Calculated properties

Task: estimate the DFT (PBEsol) result for Cd substituting for Zn in BeZnO2 [P3m1] (1 in 9) (remark: doubtful: it includes the strain energy of another functional's geometry).
Answer: ΔE_sub 1.8 eV

Task: estimate the optB86b-vdW result for a substitutional P impurity at the B site in Ni2B (dinickel boride) [I4/mcm] (1 of 8 replaced) (remark: doubtful: it includes the strain energy of another functional's geometry).
Answer: ΔE_sub -0.1 eV

Q: What does DFT (PBEsol) give for Mn at a substitutional site in fcc titanium (1 of 27 replaced)?
A: The ΔE_sub is 0.4 eV.

Q: What does DFT (PBEsol) give for a substitutional Bi impurity at the Te site in ordered PbS0.5Te0.5 [R-3m] (1 of 7 replaced)?
A: The ΔE_sub is 1.7 eV.

Task: estimate the PBE+D4 result for a substitutional Zn impurity at the Ga site in ordered In0.5Ga0.5Se [P-3m1] (-1.2% biaxial strain in the (0001) plane, 1/8 doping) (remark: doubtful: it includes the strain energy of another functional's geometry).
Answer: ΔE_sub 0.5 eV

Task: estimate the TPSS result for a substitutional Al impurity at the Ru site in RuIrO4 [P-421m] (1 of 4 replaced) (remark: doubtful: it includes the strain energy of another functional's geometry).
Answer: ΔE_sub -4.8 eV

Q: What does DFT (PBEsol) give for a substitutional Sn impurity at the Al site (site 3 of 3) in TiTaAl6 [Cmmm] (1 of 24 replaced)?
A: The ΔE_sub is 0.8 eV.

Q: What does DFT (r2SCAN) give for a substitutional Nb impurity at the Ta site in TaWSi4 [Cmmm] (1 of 6 replaced) (remark: doubtful: it includes the strain energy of another functional's geometry)?
A: The ΔE_sub is -0.2 eV.

Q: What does revPBE+D3(BJ) give for a substitutional Cd impurity at the In site in ZB indium phosphide (1 of 16 replaced) (remark: doubtful: it includes the strain energy of another functional's geometry)?
A: The ΔE_sub is 1.1 eV.

Task: estimate the SevenNet-l3i5+D3(BJ) (machine-learned potential) result for a substitutional Sb impurity at the Sn site in Sr2HfSnO6 [I4/m] (1 of 4 replaced).
Answer: ΔE_sub 1.5 eV

Task: estimate the DFT (PBEsol) result for a substitutional Bi impurity at the Si site in ordered PtGe0.5Si0.5 [P21/m] (1 of 8 replaced).
Answer: ΔE_sub 2.2 eV

Task: estimate the DFT (PBEsol) result for a substitutional Hg impurity at the In site in CdInAlO4 [R3m] ((0001) biaxial strain ε∥ = +1.5% (ordered-cell indexing), 1 of 4 sublattice sites).
Answer: ΔE_sub 4.5 eV

Task: estimate the DFT (PBE) result for a substitutional Te impurity at the Cl site in MgCl2 (magnesium chloride) [P42/mnm] (-1% biaxial strain in the (001) plane, 1/16 doping).
Answer: ΔE_sub 3.6 eV

Task: estimate the DFT (LDA) result for a substitutional N impurity at the O site (site 6 of 6) in beta′-molybdenum(VI) oxide [P21/c] (1 of 24 replaced) (remark: doubtful: it includes the strain energy of another functional's geometry).
Answer: ΔE_sub 4.5 eV

Q: What does PET-MAD-S 1.6 (machine-learned potential) give for a substitutional B impurity at the C site in Si2CGe [R3m] (1 of 7 replaced)?
A: The ΔE_sub is -1.1 eV.

Task: estimate the DFT (LDA) result for a substitutional As impurity at the S site (site 3 of 3) in ordered WS1.5Se0.5 [P3m1] (1 of 12 replaced) (remark: doubtful: it includes the strain energy of another functional's geometry).
Answer: ΔE_sub 2.1 eV

Task: estimate the DFT (LDA) result for a substitutional Mg impurity at the In site (next to 2 As and 2 Sb) in In2Al2AsSb3 [Pmm2] (1 of 8 replaced) (remark: doubtful: it includes the strain energy of another functional's geometry).
Answer: ΔE_sub 0.0 eV

Q: What does DFT (PBEsol) give for a substitutional Mg impurity at the Tl site in LiCa2Tl [Fm-3m] (1 of 8 replaced)?
A: The ΔE_sub is 1.2 eV.

Task: estimate the PET-OMat-S (machine-learned potential) result for a substitutional Cd impurity at the Al site (4-fold site) in Al2CTe [R3m] (1 of 32 replaced).
Answer: ΔE_sub 1.3 eV

Task: estimate the MACE-MPA-0 (machine-learned potential) result for As substituting for Si in SiGe3 [P-4m2] (1 in 8).
Answer: ΔE_sub 0.0 eV

Task: estimate the DFT (PBEsol) result for a substitutional Al impurity at the Si site in Si4GeC3 [P-43m] (1 of 16 replaced).
Answer: ΔE_sub 0.4 eV

Task: estimate the DFT (LDA) result for a substitutional Si impurity at the Sb site (site 5 of 5) in BiSb5Se3Te6 [P1] (1 of 10 replaced).
Answer: ΔE_sub 0.8 eV

Q: What does PET-OMAD-S (machine-learned potential) give for a substitutional Ge impurity at the Si site in FeSi-type ruthenium monosilicide [P213] (1 of 16 replaced)?
A: The ΔE_sub is 0.8 eV.

Task: estimate the DFT (LDA) result for a substitutional Hg impurity at the Al site (site 1 of 2) in Sc3GaAl2N6 [P1] (1 of 4 replaced) (remark: doubtful: it includes the strain energy of another functional's geometry).
Answer: ΔE_sub 6.2 eV

Task: estimate the DFT (LDA) result for a substitutional Hf impurity at the Ti site in LiLaTi2O6 [Pmm2] (1 of 8 replaced) (remark: doubtful: it includes the strain energy of another functional's geometry).
Answer: ΔE_sub -0.8 eV

Q: What does DFT (PBE) give for a substitutional As impurity at the C site (next to 3 Si and 1 Ta) in TaSiC2 [P3m1] (1 of 18 replaced)?
A: The ΔE_sub is 0.2 eV.

Task: estimate the DFT (PBE) result for a substitutional Mg impurity at the In site (site 2 of 2) in In2GaAl2N5 [R3m] (1 of 6 replaced) (remark: doubtful: it includes the strain energy of another functional's geometry).
Answer: ΔE_sub -0.5 eV

Task: estimate the DFT (PBEsol) result for a substitutional As impurity at the S site in Hf2N2S [P63/mmc] (1 of 6 replaced).
Answer: ΔE_sub 2.8 eV

Q: What does PET-OMat-S (machine-learned potential) give for Sn substituting for Hf in ε-HfH2 [I4/mmm] (1 in 16)?
A: The ΔE_sub is 3.6 eV.

Q: What does optB88-vdW give for a substitutional Ga impurity at the As site in ordered Cu2Sb0.5As0.5 [P4mm] (1 of 4 replaced) (remark: doubtful: it includes the strain energy of another functional's geometry)?
A: The ΔE_sub is -0.2 eV.

Task: estimate the SevenNet-0+D3(BJ) (machine-learned potential) result for Br substituting for Se (site 3 of 4) in Ga2TeSe [P3m1] (1 in 12).
Answer: ΔE_sub -0.3 eV

Task: estimate the DFT (PBEsol) result for a substitutional P impurity at the N site (next to 2 Nb and 4 Ta) in Nb2TaCN2 [I4mm] (1 of 10 replaced).
Answer: ΔE_sub 2.8 eV